DFT results

formula  space group  system  theory  remark  result
ordered In0.25Al0.75As  P-43m  point defect Hf_Al, an ordered alloy  r2SCAN meta-GGA  -  number of unpaired spins in charge state +1 0.0; number of unpaired spins in charge state 0 1
Al2SbAs  P-4m2  Sr on Al's site, an ordered alloy  r2SCAN+rVV10  -  number of unpaired spins in charge state +1 0.0; number of unpaired spins in charge state 0 1; number of unpaired spins in charge state -1 0.0; on-site magnetic moment of Sr in the 0 charge state, integrated over the PAW sphere 0.03 Bohr magnetons
ordered Hf0.5Zr0.5O2  P21  point defect Co_i, an ordered alloy  r2SCAN meta-GGA  a lower state may be missing  number of unpaired spins in charge state +3 0.0; number of unpaired spins in charge state +1 2; number of unpaired spins in charge state 0 1; number of unpaired spins in charge state -1 0.0; number of unpaired spins in charge state -3 0.0; on-site magnetic moment of Co in the +1 charge state, integrated over the PAW sphere 1.80 Bohr magnetons
rhombohedral LaAlO3  R-3c  interstitial Pd  r2SCAN meta-GGA  the spin is unsure; a lower state may be missing  number of unpaired spins in charge state +2 0.0; number of unpaired spins in charge state +1 1; number of unpaired spins in charge state 0 0.0; on-site magnetic moment of Pd in the +1 charge state, integrated over the PAW sphere 0.59 Bohr magnetons